Q: What does r2SCAN+rVV10 give for PH3 on the clean TiO2-terminated tetragonal SrTiO3(001) surface (molecular adsorption, coverage 0.83 nm⁻²) (remark: the real surface's reconstruction is left out)?
A: The length of the shortest adsorbate-to-surface P-Ti bond is 2.67 Å and the largest change in phosphorus-hydrogen bond length on adsorption is -0.011 Å.